Within r2SCAN, Rh2VGe (Cmcm, no. 63) is found to have a largest spin moment within a sphere of 1.44 μB.
Within r²SCAN+rVV10, Ag3TcCl7 (Cm, no. 8) is found to have a largest spin moment within a sphere of 1.98 μB.